PtPb2 (I4/mcm, #140) by r²SCAN => 5d-projected electron count per Pt site in the occupied bands 9.1, centroid of the occupied Pt 5d PDOS (EF = 0) -2.99 eV, 6s-projected electron count per Pb site in the occupied bands 1.8, centroid of the occupied Pb 6s PDOS (EF = 0) -8.17 eV, 6p-projected electron count per Pb site in the occupied bands 2.2, centroid of the occupied Pb 6p PDOS (EF = 0) -3.33 eV
La2YAg3 (P4/mmm, #123) by r²SCAN => atomic volume 26.4 Å^3/atom
Mg8ZnGa2 (C2/m, #12) by r²SCAN => average Bader volume of Mg 9.0 Å^3, average Bader volume of Zn 50.1 Å^3, average Bader volume of Ga 50.0 Å^3
Fe2CuGe2 (Pmma, #51) by r²SCAN => maximum sphere-projected spin moment 2.37 Bohr magnetons, energy of the lowest competing magnetic order relative to the lowest altermagnetic order -238 meV per magnetic atom
La6SnSb2Te3 (C2/m, #12) by r2SCAN+rVV10 => atomic volume 34.5 Å^3/atom
CrRhTaO6 (P42nm) by HSE => calculated Eg^dir 0.75 eV
orthorhombic LiO2 by r²SCAN => 2p-projected electron count per O site in the occupied bands 4.3, DOS-weighted average of E − E_VBM over occupied O 2p states -4.78 eV
NbFeIr (Imma) by r²SCAN => local magnetic moment on Nb -0.33 Bohr magnetons, local magnetic moment on Fe 2.68 Bohr magnetons, local magnetic moment on Ir 0.14 Bohr magnetons